DFT results

When MgAg₄Zn₂Ga (space group No. 123) is calculated with MACE-MPA-0 (machine-learned potential) (remark: doubtful: it relaxed to a cell whose proportions differ from the given one's by over 8%; without LO-TO splitting), the ω_max(Γ) is 230 cm⁻¹. When Hf₂TiTe₃H₆ (space group No. 8) is calculated with HISS+SOC (remark: doubtful), the calculated direct gap E_g,dir is 1.046 eV.